Computed values

intermetallic W₂Ir₅Pt (space group Amm2, no. 38), neutral point defect V(Pt), 32-atom simulation cell | DFT-PBEsol | density of states within about 0.4 eV of the Fermi energy: 0.613 states/eV per atom